| Formula | Symmetry | System | Theory | Remark | Result |
|---|---|---|---|---|---|
| Cu$_{6}$GaSn | Pmm2, No. 25 | under biaxial strain of -1.6% in the (001) plane | WC | doubtful: the k-mesh, or the interpolation on it, may be too coarse | near-Fermi-level density of states (DOS, window half-width ≈ 0.2 eV) 0.275 states/eV per atom |
| hcp Li | P63/mmc | - | r2SCAN | - | near-Fermi-level density of states (DOS, window half-width ≈ 0.2 eV) 0.454 states/eV per atom |
| GeC | I$\bar{4}$m2, No. 119 | - | PBEsol | doubtful | near-Fermi-level density of states (DOS, window half-width ≈ 0.2 eV) 0.188 states/eV per atom |
| TaNb3N4 | Pm | +1% uniaxial strain along [010], other dimensions held | r2SCAN | - | near-Fermi-level density of states (DOS, window half-width ≈ 0.2 eV) 0.273 states/eV per atom |
| SeMoO$_{6}$ | P4/mmm, No. 123 | P = 7.5 GPa | PBEsol+U | - | near-Fermi-level density of states (DOS, window half-width ≈ 0.2 eV) 0.380 states/eV per atom |
| LaGa$_{2}$ | P6/mmm, No. 191 | cell parameters taken from YGa$_{2}$ | r2SCAN | - | near-Fermi-level density of states (DOS, window half-width ≈ 0.2 eV) 0.499 states/eV per atom; average Fermi velocity 4.827 10⁵ m/s |
| CdSnPAs | R3m, No. 160 | [0001] axis strained by -2.4%, remaining dimensions unchanged | PBE+D3 | - | near-Fermi-level density of states (DOS, window half-width ≈ 0.2 eV) 0.223 states/eV per atom; average Fermi velocity 3.569 10⁵ m/s; energy difference ΔE with respect to the unstrained lattice 4.594 meV per atom; σ (uniaxial, tension positive) -2.297 GPa |
| GeTe$_{3}$S | Cm, No. 8 | - | optB88-vdW | - | near-Fermi-level density of states (DOS, window half-width ≈ 0.2 eV) 0.294 states/eV per atom |
| ZrCo$_{2}$ | Fd$\bar{3}$m, No. 227 | - | PBEsol | - | near-Fermi-level density of states (DOS, window half-width ≈ 0.2 eV) 1.243 states/eV per atom |
| NbCoAl2 | I-4m2 | - | PBE | - | near-Fermi-level density of states (DOS, window half-width ≈ 0.2 eV) 0.757 states/eV per atom; average Fermi velocity 2.718 10⁵ m/s |
| Hf$_{2}$SeTe$_{3}$ | P3m1, No. 156 | - | LDA | - | near-Fermi-level density of states (DOS, window half-width ≈ 0.2 eV) 0.305 states/eV per atom |
| Mn$_{2}$Co$_{2}$N | P4/mmm, No. 123 | under biaxial strain of +1% in the (110) plane | PBEsol | - | near-Fermi-level density of states (DOS, window half-width ≈ 0.2 eV) 1.308 states/eV per atom; spin polarization near the Fermi level 3.76 %; largest single-site spin moment (m$_{max}$) 1.822 μ_B; energy difference ΔE with respect to the unstrained lattice 1.532 meV per atom; avg. in-plane stress (+ = tension) 3.104 GPa |